Task: estimate the r²SCAN result for the tetragonal Sr2Zn4InGe3(112) surface (P-4m2) (terminated by Ge over Zn).
Answer: outward relaxation of surface Ge atoms relative to the slab center 0.09 angstrom

Task: estimate the r²SCAN result for the (100) surface of Pd2Sb (Cmc21) (ending in Pd2Sb over Pd2Sb).
Answer: outward relaxation of surface Sb atoms relative to the slab center 0.03 angstrom

Q: What does r2SCAN+rVV10 give for the orthorhombic Ba2GeS4(010) surface (Pnma) (terminated by S over Ba2GeS2)?
A: The outward relaxation of surface S atoms relative to the slab center is -0.11 angstrom.

Q: What does r²SCAN give for the monoclinic NbO2(100) surface (C2/m) (terminated by O over Nb)?
A: The outward relaxation of surface O atoms relative to the slab center is -0.19 angstrom.

Task: estimate the r²SCAN result for the (010) surface of Ba3Sc(CO3)F7 (Cmcm) (ending in Sc over 4 F and 2 Ba).
Answer: outward relaxation of surface Sc atoms relative to the slab center -0.34 angstrom

Task: estimate the r²SCAN result for the orthorhombic TaIr2Ge2(100) surface (Pnnm) (terminated by Ge over Ir).
Answer: outward relaxation of surface Ge atoms relative to the slab center 0.04 angstrom

Task: estimate the r²SCAN result for the trigonal Fe2Si(10-10) surface (P-3m1) (terminated by FeSi over 2 Fe).
Answer: outward relaxation of surface Fe atoms relative to the slab center 0.11 angstrom and outward relaxation of surface Si atoms relative to the slab center 0.07 angstrom

Q: What does r²SCAN give for the (10-1) surface of Ba8IrPtAu2 (P2/m) (ending in 2 Ba over 2 Ba and IrPtAu2)?
A: The outward relaxation of surface Ba atoms relative to the slab center is -0.10 angstrom.

Q: What does r²SCAN give for the AlB2-type TiB2(10-10) surface (P6/mmm) (terminated by a half layer of Ti over B)?
A: The outward relaxation of surface Ti atoms relative to the slab center is -0.13 angstrom.

Q: What does r²SCAN give for the (10-10) surface of CaAl2Ge2O8 (P-3) (ending in half a plane of CaO2 over AlGeO)?
A: The outward relaxation of surface Ca atoms relative to the slab center is -0.29 angstrom.

Q: What does r²SCAN give for the baddeleyite TiO2(010) surface (terminated by a half layer of O over O)?
A: The outward relaxation of surface O atoms relative to the slab center is -0.14 angstrom.

Task: estimate the r²SCAN result for the (100) surface of FeB4 (Pnnm) (ending in half a plane of Fe over B).
Answer: outward relaxation of surface Fe atoms relative to the slab center -0.17 angstrom

Task: estimate the r²SCAN result for the orthorhombic AgCu2PS4(010) surface (Pmn21) (terminated by 2 S over 2 Cu).
Answer: outward relaxation of surface S atoms relative to the slab center 0.04 angstrom

Task: estimate the r2SCAN+rVV10 result for the hexagonal Ca5As3(0001) surface (P63/mcm) (terminated by a half layer of Ca over Ca3As3).
Answer: outward relaxation of surface Ca atoms relative to the slab center -0.17 angstrom

Task: estimate the r²SCAN result for the (01-12) surface of NaInS2 (R-3m) (ending in S over NaIn).
Answer: outward relaxation of surface S atoms relative to the slab center -0.01 angstrom

Q: What does r²SCAN give for the triclinic ZnVSF5(010) surface (P-1) (terminated by a half layer of V over 3 F)?
A: The outward relaxation of surface V atoms relative to the slab center is -1.40 angstrom.